At the r²SCAN level, BiSb3 [R3m] shows a calculated Eg of 0.00 eV.
According to DD-r2SCANH with spin-orbit coupling, Ga3W2Mo2Se11 [C2] has a calculated Eg of 1.70 eV.
According to HSE06, Ba2Te7O16 [C2] has a calculated Eg of 4.12 eV.
At the r²SCAN level, YCdSnSbO7 [Imma] shows a calculated Eg of 2.78 eV.
According to r2SCAN+U, NaVO2 [R-3m] has a calculated Eg of 1.00 eV.
At the HSE06 level, Al4SiO8 [P-4m2] shows a calculated Eg of 7.42 eV. Experiment gives Al4SiO8 (mullite, Pbam) a band gap of 7.7 eV (single crystal, electron energy loss).
According to HSE06, Rb2PtAs2 [Cmcm] has a calculated Eg of 0.00 eV.
At the r²SCAN level, YWN3 [R3c] shows a calculated Eg of 1.89 eV.